With DFT-r2SCAN, we obtain for scandium monogermanide (ScGe) (Cmcm) a G of 64 GPa and a tensile modulus of 158 GPa.
With DFT-r2SCAN, we obtain for Heusler ScNi2Al a G of 68 GPa and a tensile modulus of 176 GPa.
Calculations on Mn3Fe (P4/mmm) with DFT-r2SCAN yield a G of 78 GPa and a tensile modulus of 189 GPa.
With DFT-PBEsol, we obtain for Sc3Co4P4 (Immm) a G of 121 GPa and a tensile modulus of 298 GPa.
With DFT-r2SCAN, we obtain for nickel selenate (NiSeO4) (Cmcm) a G of 50 GPa and a tensile modulus of 126 GPa.
Calculations on CuMnPO4 (Cmcm) with r²SCAN+U yield a G of 49 GPa and a tensile modulus of 131 GPa.
With DFT (LDA), we obtain for SrPtZn (Pnma) a G of 33 GPa and a tensile modulus of 88 GPa.
Calculations on CaGa2P2 (P6_3/mmc) with r²SCAN+rVV10 yield a G of 54 GPa and a tensile modulus of 131 GPa.